First-principles data

DFT (r2SCAN) run on CsCl-type RhZn(1 1 0) slab finished: γ_surf = 1.9 J m⁻²
DFT (r2SCAN) run on SmNi3Zn9(0 2 1) slab [C2/m, no. 12], NSP calculation finished: γ_surf = 1.3 J m⁻²
DFT (r2SCAN) run on alpha-diniobium carbide(1 0 0) slab [Pnma, no. 62] finished: γ_surf = 3.3 J m⁻²
DFT (r2SCAN) run on FeCo2B [Pnma], (021) surface finished: γ_surf = 2.7 J m⁻²
DFT (r2SCAN) run on OsZn15Sn16As24N8(0 1 1) slab [P1, no. 1] (remark: may be polar) finished: γ_surf = 0.7 J m⁻²
DFT (r2SCAN) run on LiNdTiO4(2 0 1) slab [P4/nmm, no. 129] finished: γ_surf = 1.1 J m⁻²
DFT-PBEsol run on La4Ir(0 0 1) slab [Pbcm, no. 57] finished: γ_surf = 0.7 J m⁻²
DFT (r2SCAN) run on CuMg2InS4(2 1 1) slab [I-42m, no. 121] finished: γ_surf = 0.7 J m⁻²
DFT (r2SCAN) run on Hf4CN(1 0 1) slab [I41md, no. 109] finished: γ_surf = 2.3 J m⁻²
r²SCAN+rVV10 run on potassium tetratitanate(0 0 1) slab [C2/m, no. 12] finished: γ_surf = 0.7 J m⁻²
DFT (r2SCAN) run on C15 ZrMo2 [Fd-3m], (210) surface finished: γ_surf = 2.9 J m⁻²
DFT (r2SCAN) run on ScPt7(1 1 0) slab [Fm-3m, no. 225] finished: γ_surf = 1.9 J m⁻²